When Pb on Ge's site at the 30° Shockley partial in Ge (Fd-3m) (Burgers vector 1/6⟨112⟩, line along ⟨110⟩, glide plane (111), core structure: glide set, with its core atoms paired along the line, one defect per 16.1 Å of line) is calculated with HSE06 on r2SCAN geometries (remark: not checked against measurements; an electronic state is unsure), the most stable charge state at the dislocation core with the Fermi level at mid-gap is 0.00 e and the lowest-formation-energy charge state in the bulk crystal, E_F at midgap is 0.00 e.

We ran LC-ωPBE-D3(BJ)/SMD//B3LYP-D4 on Si–H oxidation in Si(SiH₃)₃–H (Si cluster model) by H₂O₂(aq) (microsolvated by 6 additional waters, 1 mol/L etchant, concerted oxidation) (remark: this method missed its lab check) and found that its Gibbs free energy of activation ΔG‡ at 25 °C for the greatest climb from the reactants or any previously reached minimum is 167.2 kJ mol⁻¹ and its log10(k_Eyring/s⁻¹) per bond at 25 °C with 1 mol/L etchant is -16.5.

We ran r2SCAN+rVV10 on a gain peak (mostly the scissor of NH2 bonded to two Mo) in the infrared difference spectrum (after less before, reacting groups only, field normal to the surface, 20 cm-1 line width) of the step N2H4 → NH2* + NH2* (N2H4 dissociates at its N-N bond) on bare Mo(110) (1.1 nm² cell) (remark: not checked against measurements; the product may have lower forms) and found that its IR intensity gained per cell (single-line equivalent at equal height) is 54 km/mol.

We ran PBEsol ΔSCF on r2SCAN+rVV10 geometries on a surface O atom (bonded to H and 2 La; donating an H bond to S; 0.1 Å below the adsorbate-free surface's top heavy atom; one of 2 alike) beside reacted H2S (split into SH (on La) and H (on O)) on hydroxylated hexagonal La₂O₃(0001) (10.0 OH/nm²) (θ = 0.83 nm⁻²) (remark: its lab check passed, but had no case like this; one of several forms of this termination; the surface is metastable, as it has a lower form; other products may be lower; a little less sure, as it converged slowly) and found that its binding energy E_b of the oxygen 1s level with respect to the vacuum level of the surface without adsorbates (calibrated to one measured line) is 533.67 eV.

We ran finite-field PBEsol on those unreacted Si-H bonds that were held in place (8 per cell) around the step SiH3* → SiH* + H2(g) (at two bonded surface atoms (Ge-SiH3 and Ge-H)) on Si(110) covered with hydrogen except at the reacting site (1.3 nm² surface cell) (remark: not checked against measurements; each bond is taken as a local mode) and found that its ΣI_IR of their stretches (before the step, E ∥ surface normal) is 49 km/mol.

We ran r2SCAN+rVV10 on Ho-doped tetragonal (P42/nmc) ZrO₂ with Ho on 12.5% of cation sites and compensating vacancies on 3.12% of O sites (stress-free, Zr₂₈Ho₄O₆₂ SQS supercell, one configuration) and found that its density ρ is 6.444 g/cm^3 and its effective polar-mode frequency is 242 cm^-1.

We ran HSE06-D3(BJ)//r2SCAN+rVV10 on the etch step (*N)2SiF2 + FNO(g) → (*N)SiF3 + *N(NO) (FNO breaking the Si-N back bond; once the site has reacted with 1 HF; the site also has a dative bond to *NH2) on beta-Si₃N₄ (0001) surface bearing 6.0 NH₂ and 6.0 NH per nm² (1.50 nm² supercell) (remark: r2SCAN+rVV10 missed its lab check on barriers; a lower path may exist) and found that its E(TS) − E(adsorbed state) is 0.74 eV, its ΔE_TS (relative to the separated reactants) is 0.41 eV and its energy barrier for the back reaction is 1.14 eV.

When a nearest-neighbor Ti_Hf–F_O pair in zircon-type hafnium(IV) silicate (charge -1, spin 1, about Cs symmetry, nucleus: Ti with 7 O at 2.11 to 2.36 Å, part of the defect and with the most spin) is calculated with PBEsol on HSE06 geometries (remark: transition-metal guests' couplings missed their lab check; much of the isotropic part may be the PAW potential's error; the orbital term is left out, and may be large), the A_iso(⁴⁷Ti) is 31.9 MHz.